Compound; Case; Functional; Remark; Result
appearance of H⁺ from gaseous InH3(C2H4) under electron impact (co-products: InH2(C2H4) + 2 e⁻); -; B2GP-PLYP-D3(BJ)//ωB97X-D3(BJ); not checked against measurements; thermochemical threshold at 0 K 16.50 eV
amorphous InGaZnO4 cooled from the melt at 270 K/ps; In atom (bonded to 6 O at 2.12 to 2.44 Å), pristine, quenched model 4; LAK on r²SCAN geometries; "such values missed their lab check, which had only other elements; a learned potential made the glass"; ¹¹⁵In C_Q 218 MHz
amorphous In-Ga-Zn-O (In:Ga:Zn = 1:1:2); "O atom (of a hydroxyl; neighbours Zn at 2.08 Å (which has 5 O), Zn at 2.10 Å (4 O), In at 2.35 Å (3 O); H at 0.969 Å; 0.97 Å from the defect) at interstitial H (charge -1; as a hydroxyl; nearest metals Zn at 2.3 Å, Zn at 2.5 Å, Zn at 2.6 Å, In at 2.9 Å and Zn at 2.9 Å)"; LAK ΔSCF on r²SCAN geometries; "a learned potential made the glass; it may ionize in a larger cell; metals trap two of the electrons, and in HSE06 such forms are almost never as stable as charge +1; includes a lasting rearrangement of the glass; without the cell's charged background, about 0.2 eV higher per unit of positive charge"; O 1s chemical shift in binding energy, referenced to the average of all O sites in the defect-free film 1.37 eV
tellurium-alloyed rutile TiO2 containing 1 Te in place of Ti per 16 formula units; stress-free, space group Cm, the ideal rutile cell's axes a ≤ b, single domain at 0 K and fixed strain; DFT (PBEsol); "the same calculation in r2SCAN+rVV10 missed its lab check; functionals disagree on how polar it is; the cell is polar, so this may be a frozen ferroelectric's response; undoped rutile TiO2 comes out much too soft"; "smallest principal static dielectric constant ε_s,min 187; intermediate principal static relative permittivity 620; maximum principal static relative permittivity 780"
Se-site substitutional CO in a single layer of InSe in vacuum; -; rev-vdW-DF2; "the same atoms are lower as another defect; such values missed their lab check"; "transition level ε(-/2-) measured from the VBM 2.15 eV; transition level ε(-/2-) measured down from the CBM -0.69 eV; ε(-1/-2) vs. vacuum -4.01 eV"
gaseous GaMe3; name: trimethylgallium (TMGa); B2GP-PLYP-D3(BJ)//ωB97X-D3(BJ); "not checked against measurements; the ion is at best metastable"; "adiabatic EA -0.18 eV; E(neutral) − E(anion) at the anion's equilibrium geometry 0.57 eV"
polar orthorhombic (Pca21) ZrO2 with Al on 3.12% of the cation sites, Y on 3.12% of the cation sites and compensating vacancies on 1.56% of the O sites; stress-free, one quasi-random Zr30AlYO63 cell, uniform polarization reversal with oxygen crossing the cation planes, through Pbcm; DFT-LDA; "the same calculation in r2SCAN+rVV10 missed its lab check; real films switch at far lower fields"; "E_c,int from the path's maximum slope, forward direction 12.9 MV/cm; intrinsic coercive field from the maximum slope of the switching path, backward 12.9 MV/cm"
monoclinic (P21/c) ZrO2 with Mg on 3.12% of the cation sites and compensating vacancies on 1.56% of the O sites; clamped to the polar phase's (001) plane at -2% biaxial strain, in its own lowest orientation, one quasi-random Zr31MgO63 cell; r²SCAN+rVV10; not checked against measurements; "shortest pseudocubic lattice parameter 4.957 Å; b_pc (a_pc ≤ b_pc ≤ c_pc) 5.156 Å; longest pseudocubic axis 5.377 Å"